Computed values

Crystal	Space group	Case	Theory	Remark	Result
GaPt2CaSi	P4/nmm	-	rev-vdW-DF2	-	electronic density of states near the Fermi level (within about 0.2 eV) 0.556 states/eV per atom
Ni2MgH3	Cmce	(110)-oriented surface, d_slab = 9.9 Å	EV93	-	electronic density of states near the Fermi level (within about 0.2 eV) 0.270 states/eV per atom
ZnPt2LaSi	P4/nmm	(100)-oriented surface, d_slab = 6.3 Å	r²SCAN	-	electronic density of states near the Fermi level (within about 0.2 eV) 0.458 states/eV per atom
V3Ag2	I4/mmm	(110) surface, 4.2 Å film	r²SCAN	-	electronic density of states near the Fermi level (within about 0.2 eV) 1.010 states/eV per atom
Al3Ir2La	Cmcm	(110)-oriented surface, d_slab = 6.2 Å	N12	-	electronic density of states near the Fermi level (within about 0.2 eV) 0.608 states/eV per atom
BaSr2FeO5	-	(010) film, about 12 Å thick (on the ordered crystal's own axes)	vdW-DF-cx	doubtful	electronic density of states near the Fermi level (within about 0.2 eV) 0.180 states/eV per atom; spin polarization around the Fermi energy -52.54 %
Ga2CuBa	Cmcm	(110)-oriented surface, d_slab = 7.8 Å	HSE12s	-	electronic density of states near the Fermi level (within about 0.2 eV) 0.623 states/eV per atom
Rh3ScY2	-	(010) slab, film thickness ~14 Å, {110}-oriented with respect to the parent cubic axes, Pt in place of the outermost Rh	LDA	doubtful	electronic density of states near the Fermi level (within about 0.2 eV) 0.453 states/eV per atom
FeTa	Pm-3m	(110)-oriented surface, d_slab = 8.6 Å	LDA	-	electronic density of states near the Fermi level (within about 0.2 eV) 0.874 states/eV per atom; spin polarization around the Fermi energy 23.35 %; largest local spin magnetic moment μ_spin 0.489 Bohr magnetons; E_MAE (easy axis > 0) 0.017 meV/atom; magnetocrystalline anisotropy energy per unit film area (positive for an easy axis) 0.171 mJ/m²; element-resolved orbital moment for the most magnetic element 0.010 Bohr magnetons
PtCoGe4	R-3m	-	r²SCAN	-	electronic density of states near the Fermi level (within about 0.2 eV) 0.235 states/eV per atom
LaRhSn3	I4mm	(100) surface, 7.1 Å film	GGA-PBEsol	doubtful	electronic density of states near the Fermi level (within about 0.2 eV) 0.530 states/eV per atom
PdTi2	-	(101) slab, ca. 12 Å thick	r²SCAN	-	electronic density of states near the Fermi level (within about 0.2 eV) 0.901 states/eV per atom